First-principles data

Cs2UF6 (cesium uranium fluoride) [Immm] by r2SCAN+U -> minimum uranium–fluorine bond distance d_min 2.21 Å, minimum cesium–fluorine bond distance d_min 2.97 Å
ScCrV2O6 (scandium chromium vanadium oxide) [P1] by r2SCAN+U -> minimum vanadium–oxygen bond distance d_min 1.93 Å, minimum chromium–oxygen bond distance d_min 1.99 Å, minimum scandium–oxygen bond distance d_min 2.03 Å
Ca2PtGa10 intermetallic [I4/mmm] by DFT (r2SCAN) -> dNN(Ga–Ga) 2.44 Å, minimum platinum–gallium bond distance d_min 2.57 Å, minimum calcium–gallium bond distance d_min 3.20 Å
Rh2FeAl intermetallic [Fm-3m] by DFT (r2SCAN) -> minimum rhodium–aluminum bond distance d_min 2.59 Å, minimum rhodium–iron bond distance d_min 2.59 Å